Task: estimate the LDA result for D03-ordered triiron aluminide (+2% (111) biaxial strain, out-of-plane dimension fixed).
Answer: density of states within about 0.2 eV of the Fermi energy 1.115 states/eV per atom, Fermi-surface average of v_F 1.917 10⁵ m/s, spin polarisation near the Fermi level 1.83 %, highest spin magnetic moment among all atomic sites 2.211 μ_B, magnetocrystalline anisotropy energy E_MCA (positive favors an easy axis) -0.013 meV per atom and uniaxial magnetocrystalline anisotropy constant K_u (positive for easy axis) -0.192 MJ/m³
Experiment gives unstrained Fe3Al (D03, Fm-3m) an ordered moment of 1.46 μB (for Fe, Fe1 site). Experiment gives unstrained Fe3Al (Fe3Al-type ordered, Fm-3m) a magnetic anisotropy constant of -0.019 MJ/m³ (80 K, K1, annealed, ordered).

Task: estimate the mBEEF result for Ga5N2PAs2 in R3m, no. 160 (ε_biax = -2.4% in the (0001) plane).
Answer: density of states within about 0.2 eV of the Fermi energy 0.056 states/eV per atom

Q: What does GGA-PBEsol give for TiAgZn2 in Fm-3m, no. 225?
A: The density of states within about 0.2 eV of the Fermi energy is 0.611 states/eV per atom, the Fermi-surface average of v_F is 3.411 10⁵ m/s, the shear modulus (VRH average) is 48.63 GPa, the Young's modulus (Voigt–Reuss–Hill average) is 128.8 GPa, the elastic stiffness constant C11 is 151.8 GPa and the elastic stiffness constant C12 is 108.1 GPa.

Q: What does r²SCAN+rVV10 give for CoSc2O in R-3m, no. 166 (-2% uniaxial deformation along [0001])?
A: The density of states within about 0.2 eV of the Fermi energy is 0.662 states/eV per atom, the Fermi-surface average of v_F is 3.186 10⁵ m/s, the energy relative to the unstrained structure is 3.491 meV per atom and the uniaxial stress (tension positive) is -4.341 GPa.

Task: estimate the r²SCAN result for LaAg3Al2 in P6/mmm, no. 191.
Answer: density of states within about 0.2 eV of the Fermi energy 0.488 states/eV per atom

Q: What does MS1 give for TiTa in Pmmn, no. 59 (in the TiMo lattice)?
A: The density of states within about 0.2 eV of the Fermi energy is 1.411 states/eV per atom.

Q: What does rMS-RPBEl give for Ge3Si4C3 in R3m, no. 160?
A: The density of states within about 0.2 eV of the Fermi energy is 0.131 states/eV per atom.

Q: What does rev-vdW-DF2 give for CrAs2Se6 in R3, no. 146?
A: The density of states within about 0.2 eV of the Fermi energy is 0.517 states/eV per atom and the highest spin magnetic moment among all atomic sites is 2.466 μ_B.

Task: estimate the GGA-PBEsol result for Sc2YB2N5 in R3m, no. 160 (1.5 GPa).
Answer: density of states within about 0.2 eV of the Fermi energy 0.447 states/eV per atom

Q: What does TPSS give for PtAu in R-3m?
A: The density of states within about 0.2 eV of the Fermi energy is 0.595 states/eV per atom and the Fermi-surface average of v_F is 6.389 10⁵ m/s.

Task: estimate the LDA result for HfFePd6 in P4/mmm, no. 123 (-2.4% (001) biaxial strain, out-of-plane dimension fixed).
Answer: density of states within about 0.2 eV of the Fermi energy 0.546 states/eV per atom, spin polarisation near the Fermi level -26.14 %, highest spin magnetic moment among all atomic sites 3.264 μ_B, magnetocrystalline anisotropy energy E_MCA (positive favors an easy axis) 0.012 meV per atom, uniaxial magnetocrystalline anisotropy constant K_u (positive for easy axis) 0.145 MJ/m³ and orbital part of the moment on the most strongly magnetic element 0.082 μ_B

Q: What does r²SCAN give for Sb2RuFeO6 in P4/mmm?
A: The density of states within about 0.2 eV of the Fermi energy is 0.284 states/eV per atom, the spin polarisation near the Fermi level is -45.40 % and the highest spin magnetic moment among all atomic sites is 4.007 μ_B.